Computed values

Crystal	Space group	System	Theory	Result
La4PSe3	I4/mmm, #139	+2.25% biaxial strain parallel to (001)	DFT (r2SCAN)	DOS within ~0.2 eV of EF 0.516 states/eV per atom; energy relative to the unstrained structure 16.19 meV per atom; mean in-plane stress σ∥ (positive = tensile) 3.787 GPa
Cd3Sn2Se2Te3	C2/m, #12	+0.75% biaxial strain parallel to (001)	HISS	DOS within ~0.2 eV of EF 0.027 states/eV per atom
Lu5CSe4	I4, #79	in the unit cell of La5CSe4	DFT-PBEsol	DOS within ~0.2 eV of EF 0.621 states/eV per atom; elastic constant C11 18.04 GPa; elastic constant C12 2.22 GPa; elastic constant C13 4.78 GPa; elastic constant C33 0.71 GPa; elastic constant C44 20.80 GPa
RuSi2	P4/mmm, #123	-	OFR2	DOS within ~0.2 eV of EF 0.276 states/eV per atom; average electron speed at the Fermi level 4.140 10⁵ m/s
Ta5Ru	Cmmm, #65	[010], [100] shear strain component = +1.5%	revTPSS	DOS within ~0.2 eV of EF 0.763 states/eV per atom
MnCo2B4	Immm, #71	-	r2SCAN+rVV10	DOS within ~0.2 eV of EF 0.388 states/eV per atom; degree of spin polarisation around EF 13.79 %; maximum site-projected spin moment 2.120 Bohr magnetons; orbital contribution to the magnetic moment of the most magnetic element -0.013 Bohr magnetons
Nb2Co3Cu	R-3m, #166	-2% biaxial strain parallel to (10-10)	hybrid DFT (HSE06)	DOS within ~0.2 eV of EF 0.549 states/eV per atom; energy relative to the unstrained structure 14.76 meV per atom; mean in-plane stress σ∥ (positive = tensile) -9.533 GPa
MgCuO2	I4mm, #107	in the unit cell of MgSnO2	LDA (VWN)	DOS within ~0.2 eV of EF 0.197 states/eV per atom; average electron speed at the Fermi level 6.046 10⁵ m/s